Simulation summary

According to DFT (PBEsol), hexagonal DyAgSn in P6_3mc has a formation energy of -0.66 eV per atom.
At the r2SCAN meta-GGA level, the (111) surface of Ti3InN in Pm-3m shows a surface energy of 1.87 J/m².
According to r2SCAN meta-GGA, double perovskite Ba2MgMoO6 has a bulk modulus of 134 GPa.
According to r2SCAN meta-GGA, a (310)-oriented tetragonal Zr4Ir surface in I4/m has a surface energy of 1.66 J/m².